{"formula": "Ba7YAl16O32", "sg": "P1", "xc": "r2SCAN0", "mass density [g/cm^3]": 4.09, "formation energy ΔEcp relative to the most competing phases [meV/atom]": 48}
{"formula": "TiReSi", "sg": "P-62m", "xc": "r2SCAN", "average volume per atom [Å^3/atom]": 14}
{"formula": "Fe3GaSi2", "sg": "P-3m1", "xc": "PBEsol", "E_form [eV atom⁻¹]": -0.5}
{"formula": "BSe₃Y₄", "sg": "#65", "xc": "r2SCAN", "average volume per atom [Å^3/atom]": 23}
{"formula": "As₂Ba₂O₈Sn", "sg": "#166", "xc": "r2SCAN", "bulk modulus K [GPa]": 82}
{"formula": "Al2Te4O11", "sg": "P21/c", "xc": "r2SCAN+rVV10", "average volume per atom [Å^3/atom]": 14}
{"formula": "Zr2IrZn", "sg": "P21/m", "case": "(100) surface, slab: large", "xc": "the study of adsorption in BEEF-vdW (on RPBE's structures)", "BEEF-vdW ensemble uncertainty in the H adsorption energy [eV]": 0.09}
{"formula": "Zr2Cd3In3", "sg": "Pmmm", "xc": "r2SCAN", "net magnetic moment μ [μB per atom]": 0.0}